Calculated properties

| crystal | symmetry | system | functional | remark | surface formation energy [J/m^2] |
|---|---|---|---|---|---|
| Na3O(OH) | Pnma | (010) slab | r2SCAN meta-GGA | - | 0.44 |
| Al6F19 | P1 | (011) surface | r2SCAN meta-GGA | may be polar | 0.87 |
| ScReN3(011) slab | Cmcm | - | r2SCAN meta-GGA | - | 1.00 |
| La3WO6Cl3(12-30) slab | P63/m | - | r2SCAN meta-GGA | - | 0.60 |
| Tl3YO6(111) slab | Ia-3 | - | r2SCAN meta-GGA | - | 0.72 |
| Sc5Hf2Ta3Os10(101) slab | I4/mmm | - | DFT (PBEsol) | - | 2.96 |
| Zr15Ag2Hg2Sb(120) slab | P42/m | - | r²SCAN+rVV10 | - | 1.98 |
| 1T-niobium(IV) telluride(0001) slab | P-3m1 | - | r²SCAN+rVV10 | - | 0.20 |